First-principles data

r²SCAN predicts that a (001) film of RhCo (about 8 Å thick ({10-11} on the underlying hexagonal axes)) has a net spin moment of 1.42 Bohr magnetons per atom.
Experimentally, Cr (Im-3m) has a work function of 4.38 eV (mean of literature values, contact potential). PBEsol predicts that the (001) surface of Cr [Im-3m] (4.2 Å film) (remark: doubtful) has a workfunction of 3.84 eV.
r²SCAN gives Se substituting for Cl in Rb2Cs2PCl [R-3m] (1 in 4) a net magnetic moment of the simulation cell (spin only) of 1 Bohr magnetons and a maximum local spin moment of 0.121 Bohr magnetons.
PBE predicts that tetragonal Cd₂HgTe₃ (100) [I-4m2] (4.7 Å thick film) has a calculated E_g of 1.49 eV.
rev-vdW-DF2 predicts that W replacing Hf in hexagonal HfZr₃ [P6₃/mmc] (1/6 substitution) has a density of electronic states g(E) within roughly 0.4 eV on either side of the Fermi level of 1.101 states/eV per atom.
rVV10 gives a nanosheet of monoclinic Bi₃SbTe₆ [Cm] (3L) a direction-averaged hole mass m_h (harmonic mean) of 1.347 mₑ.
PBE gives a neutral vacancy on the Si sublattice (site 5 of 5) in orthorhombic W₄GeSi₇ [Amm2] (24-atom simulation cell, with respect to the elemental phases) a defect formation enthalpy ΔH_f of 2.54 eV.
PW91 predicts that tetragonal Si₃GeSn₂ (100) [I-4m2] (H-passivated thin film, t = 6.2 Å) has a calculated E_g of 1.10 eV.